| Crystal | Symmetry | Theory | Result |
|---|---|---|---|
| C₆H₁₄Cl₆N₂Pt | R-3m | r²SCAN+rVV10 shifted to the HSE06 gap | threshold energy for direct absorption of 1 per micrometer 3.82 eV; computed absorption edge offset above Eg 0.49 eV; threshold energy for direct absorption of 10 per micrometer 4.03 eV; direct-transition absorption coefficient α(589 nm) 0.00 per μm; limiting efficiency of a 0.5-micrometre-thick solar cell based on the direct absorption spectrum 0.7 % |
| C₃₂H₂₀Cl₄F₆N₄NiS₂ | P-1 | r²SCAN+rVV10 | computed smallest direct gap 2.06 eV |
| C₂₂H₃₂N₂NiO₁₀ | P1 | r²SCAN+rVV10 | effective density of states in the valence band at room temperature 3.6e+20 cm⁻³; energy separation to the next valence band of the same spin 0.05 eV; magnitude of the VBM offset between spin channels 0.10 eV |
| NiPt₆Zn₅ | Immm | DFT (r2SCAN) | Fermi-level density of states 0.33 per eV per atom |
| yttrium monoxide (YO) | Fddd | DFT (r2SCAN) | Y-site Vzz 15.7 ×10²¹ V/m²; asymmetry parameter of the electric field gradient at Y 0.97; O-site Vzz -1.36 ×10²¹ V/m²; asymmetry parameter of the electric field gradient at O 0.56; size of the O NMR quadrupolar coupling CQ 0.845 MHz; max. NQR freq. (O) 0.240 MHz |
| Na₂TaCl₆ | P2₁/c | r²SCAN+rVV10 | net magnetic moment μ 0.1 Bohr magnetons per atom |
| BaCa₂Au₃ | Cmmm | DFT (r2SCAN) | DOS at EF with SOC 0.59 per eV per atom |
| cesium hexachlorotungstate(V) (CsWCl₆) | R-3 | hybrid DFT (HSE06) | computed bandgap energy 1.4 eV |
| AlCrSnO6 | P42nm | hybrid DFT (HSE06) | size of the largest magnetic moment inside any chromium atomic sphere 1.09 μB |
| Ni2IrSe4 | Imma | DFT (r2SCAN) | PDOS(EF) of nickel 3d orbitals per eV per atom of Ni 0.64; PDOS(EF) of iridium 5d orbitals per eV per atom of Ir 0.52; PDOS(EF) of selenium 4p orbitals per eV per atom of Se 0.47 |
| Ba3Sr3As2P4 | P-62m | r²SCAN+rVV10 | volume per atom 32 Å³/atom |
| Y₃NiAg₂In₃ | P-62m | DFT (r2SCAN) | Y-site Vzz -1.85 ×10²¹ V/m²; asymmetry parameter of the electric field gradient at Y 0.42; Ni-site Vzz 2.83 ×10²¹ V/m²; asymmetry parameter of the electric field gradient at Ni 0.00; size of the Ni NMR quadrupolar coupling CQ 11.1 MHz; max. NQR freq. (Ni) 5.54 MHz |